HSE run on o-hafnium oxide in Pca2_1, Rh dopant on a Hf site finished: emission width at 300 K (hole capture at charge -2) = 0.72 eV
DD-RSH-CAM run on tetragonal InAlP2 in P-4m2, K dopant on an Al site finished: emission width at 300 K (electron capture at charge -1) = 0.30 eV